Computed values

- rhombohedral KGdSe₂ (space group R3̄m, no. 166): TPSSh theoretical energy band gap 2.31 eV
- orthorhombic AgNi (space group Cmmm, no. 65): r²SCAN theoretical energy band gap 0.00 eV
- orthorhombic V₁₀PtRh (space group Pmmm, no. 47), 1 + 1 superlattice: HSE theoretical energy band gap 0.00 eV
- Po₃Bi₂, 2D sheet, two layers, turned 180°, Po over a deeper Po: r²SCAN+rVV10 theoretical energy band gap 0.35 eV
- tetragonal WV₄ (space group I4/m, no. 87): GGA-PBEsol theoretical energy band gap 0.00 eV
- orthorhombic Li₂MnBr₄ (space group Cmmm, no. 65): GGA-PBEsol theoretical energy band gap 1.50 eV
- monoclinic Pb₂CdSnSe₂S₂ (space group Pm, no. 6), 3 + 3 superlattice: SOGGA theoretical energy band gap 0.00 eV
- MoWFe6 (space group Amm2), 1 + 1 superlattice: GGA-PBEsol theoretical energy band gap 0.00 eV
- orthorhombic ordered CaPb₂Te₁.₅Se₁.₅ (space group Pmmm, no. 47), 1 + 1 superlattice: TASK theoretical energy band gap 1.78 eV
- trigonal Ru₃P₂ (space group P3̄m1, no. 164): r²SCAN theoretical energy band gap 0.00 eV
- trigonal Ba₃SSe₂ (space group P3̄m1, no. 164): HSE theoretical energy band gap 2.90 eV
- Co3Pt (space group Pmmn): WC theoretical energy band gap 0.00 eV
- tetragonal SnPbTe₂ (space group P4/mmm, no. 123), 1 + 1 superlattice: DFT-LDA theoretical energy band gap 0.00 eV
- CaSn2Se3 (space group P-3m1): mBJ theoretical energy band gap 0.82 eV
- Zn2SeS (space group P3m1), 2 + 2 superlattice: HSE06@PBE theoretical energy band gap 2.49 eV
- orthorhombic TaNbFe (space group Fmmm, no. 69): TASK theoretical energy band gap 0.00 eV